Calculations on Cd₄STe₃ [Pmm2] with LDA yield a calculated maximum gap around the Fermi energy of 0.499 eV and a calculated energy gap between occupied and unoccupied states of 0.499 eV.

With PBEsol, we obtain for the (100) facet of RaMnSbF [P4/nmm] (6.7 Å film) (remark: not the ground state) a near-Fermi-level density of states (DOS, window half-width ≈ 0.2 eV) of 0.496 states/eV per atom, a near-EF spin polarization of 42.23 % and a max. atomic spin moment ms of 3.075 Bohr magnetons.